crystal; system; method; remark; result
O interstitial in amorphous Ga-Zn-O (Ga:Zn = 5:1); at a site where it rests at charge 0 as a peroxide ion, with O bonded to Ga at 1.90 Å, and O bonded to Ga at 1.92 Å, Ga at 2.01 Å, Fermi level at the conduction band minimum, against ½O2; DD-PBE0; "a learned potential made the glass; not checked against measurements, and a related check on crystals missed; a single hole may be bound too weakly; one site in one model"; energy of formation for charge state -1 -0.45 eV
the aqueous cleavage of the Si-O bond of SiF-O at a corner of the cage Si4O6, whose other corners bear H (a cluster model of SiO2) by HF; 3 further explicit waters, etchant at 1 mol/L, associative path; r²SCAN-D4/SMD//B3LYP-D4; this method missed its lab check; "complexation free energy at 25 °C (reactant complex minus separated reactants) 24.3 kJ mol⁻¹; free energy of TS1 (Si–F formation with H transfer) relative to the isolated reactants at 25 °C 34.9 kJ mol⁻¹; ΔG of the adduct intermediate with respect to the separate reactants at 25 °C 1.5 kJ mol⁻¹; relative Gibbs energy of TS2 (Si-O cleavage and H transfer, 25 °C, separated reactants = 0) -0.6 kJ mol⁻¹; Gibbs free energy of the product complex relative to the separated reactants at 25 °C -60.6 kJ mol⁻¹"
a-Si3N4 surface bearing 4.3 NH2 groups and 4.3 NH groups per nm²; "reaction C5H9O2* + H* → tBuCOOH at a full inhibitor layer of pivalic acid (bound by tBuCOOH + NH2* → C5H9O2* + NH3; 3.4 per nm²), 1.16 nm² periodic slab model"; HSE06-D3(BJ)//r²SCAN+rVV10; "r2SCAN+rVV10 missed its lab check on layers' densities and losses; its edge-sharing tetrahedra may be unusually reactive; one patch of a glass that a learned potential made; the slab has a lower form"; "ΔE_r (products adsorbed on the surface) 1.67 eV; ΔE_rxn (separated products) 3.92 eV; desorption energy of the gaseous by-product 2.25 eV"
gaseous (CF3)2C=CH2; name: hexafluoroisobutene; CCSD(T)//ωB97X-D3(BJ); -; "IP_vert 12.12 eV; adiabatic ionisation potential (AIP) 11.58 eV; electron affinity (adiabatic) 0.27 eV"
gaseous tetrakis(ethylmethylamido)hafnium (Hf(NEtMe)4); "N atom (bonded to 2 C and Hf; one of 4 alike), gas phase, single molecule"; PBEsol ΔSCF on r²SCAN+rVV10 geometries; its lab check passed, but lacked some of these elements; "binding energy E_b of the nitrogen 1s level with respect to the vacuum level on a scale anchored to one measured peak 402.94 eV; ΔBE(N 1s) vs. gas-phase NH3 (reference N bonded to 3 H) -2.58 eV"
CH3NH2* dissociation to CH3NH* + H* over Si-terminated HfSi(210) (lattice constants b < c < a); -; harmonic transition-state theory on rev-vdW-DF2; this method missed its lab check on barriers; "log10(k_f/s⁻¹) at 200 °C 2.9; log10(k_f/s⁻¹) at 300 °C 4.6; log10(k_f/s⁻¹) at 400 °C 5.9; log10 of the backward rate constant in site⁻¹ s⁻¹ at 300 °C and unit coverages 7.3; log10 of the fraction of gas-phase collisions with the surface that lead to reaction at 300 °C -0.1"
amorphous InGaZnO4; "O atom (bonded to 2 In, 1 Ga and 1 Zn; 2.49 Å from the defect) at an O vacancy holding two H (charge +2; as one H on metal and a hydroxyl; the missing O was bonded to 2 In, 1 Ga and 1 Zn; nearest metals Ga at 2.0 Å, In at 2.2 Å, Zn at 2.5 Å, In at 2.5 Å and Zn at 3.2 Å)"; DFT-r2SCAN; "not checked against measurements; a learned potential made the glass; without the cell's charged background, about 0.2 eV higher per unit of positive charge; with the core hole its sign may differ"; "initial-state ΔBE(O 1s) vs. the O mean in the defect-free film 0.36 eV; defect-induced initial-state shift in the O 1s binding energy of the same atom 0.14 eV"
gaseous GaMeF; name: fluoro(methyl)gallium; ωB97M-V//ωB97X-D3(BJ); not checked against measurements; "IP_vert 8.35 eV; adiabatic ionisation potential (AIP) 7.27 eV; electron affinity (vertical) 1.28 eV; electron affinity (adiabatic) 1.65 eV; vertical detachment energy (VDE) of the anion 1.87 eV"